Task: estimate the r2SCAN meta-GGA result for MgGeO3 (R32) (on the lattice of MgSiO3).
Answer: mean distance to the nearest neighbour 1.868 Å and mean distance from the Ge site to its 6 nearest neighbours 1.867 Å

Q: What does r2SCAN meta-GGA give for Al1 As1 Cd1 S1 (R3m) (constrained to the CdGaAsS lattice)?
A: The mean distance to the nearest neighbour is 2.404 Å and the mean distance from the Al site to its 4 nearest neighbours is 2.419 Å.

Task: estimate the r²SCAN+rVV10 result for Nb1 S2 Te2 W1 (P-6m2) (constrained to the TiWS2Te2 lattice).
Answer: mean distance to the nearest neighbour 2.606 Å and mean distance from the Nb site to its 6 nearest neighbours 2.502 Å

Task: estimate the r2SCAN meta-GGA result for Au1 Pd1 (Pmmn) (constrained to the AuCu lattice).
Answer: mean distance to the nearest neighbour 2.666 Å and mean distance from the Pd site to its 11 nearest neighbours 2.717 Å